## trigonal Ni2Al3 (P-3m1), freestanding (10-10) thin film (t = 0.42 nm), 4 atomic layers thick, Al-terminated top and bottom, current in the [0001] direction at 300 K
r2SCAN meta-GGA results
remark: not checked against measurements; very sensitive to the Fermi level
ballistic conductance per unit width for a Fermi level shift of -0.2 eV: 0.718 G₀/nm
ballistic conductance per unit width for a Fermi level shift of -0.1 eV: 0.500 G₀/nm
ballistic conductance per unit width for a Fermi level shift of +0.1 eV: 1.28 G₀/nm
ballistic conductance per unit width for a Fermi level shift of +0.2 eV: 1.78 G₀/nm

## cubic TaN (Fm-3m), freestanding (111) thin film (t = 1.91 nm), 15 atomic layers thick, Ta-terminated top and bottom, current in the [10-1] direction at 300 K
PBEsol + non-self-consistent spin-orbit coupling on rescaled r2SCAN geometries results
remark: not checked against measurements
ballistic conductance per unit width G/W: 22.1 G₀/nm
Sharvin conductance per unit cross section GSh/A: 0.902 ×10¹⁵ S/m²
specific ballistic conductance (G/A) divided by its bulk value: 0.573
conductivity normalised by its bulk value at the same constant τ: 0.371

## PtAl (P213), free-standing 0.73 nm thick (100) film, 6 atomic layers, both faces Al/Pt-terminated and cut 0.92 Å above the next Al/Pt layer, with 4.2 N atoms/nm² adsorbed in an ordered layer on the top face, 300 K, current along the more conductive in-plane <100> axis
r2SCAN meta-GGA results
remark: not checked against measurements; the adsorbed layer is unstable against desorbing as molecules
ballistic conductance per unit width for a Fermi level shift of -0.2 eV: 3.01 G₀/nm
ballistic conductance per unit width for a Fermi level shift of -0.1 eV: 2.97 G₀/nm
ballistic conductance per unit width for a Fermi level shift of +0.1 eV: 3.73 G₀/nm
ballistic conductance per unit width for a Fermi level shift of +0.2 eV: 2.97 G₀/nm

## tetragonal NbAs (I4_1md), freestanding (112) thin film (t = 0.68 nm), 6 atomic layers thick, different top and bottom surfaces, ordered adsorption of F (3.2 atoms/nm²) on the Nb-terminated top only, conduction along [1-10] at 300 K
PBEsol on rescaled r2SCAN geometries results
remark: not checked against measurements; functionals differ widely on its moments
ballistic conductance per unit width for a Fermi level shift of -0.2 eV: 1.71 G₀/nm
ballistic conductance per unit width for a Fermi level shift of -0.1 eV: 2.63 G₀/nm
ballistic conductance per unit width for a Fermi level shift of +0.1 eV: 3.28 G₀/nm
ballistic conductance per unit width for a Fermi level shift of +0.2 eV: 2.85 G₀/nm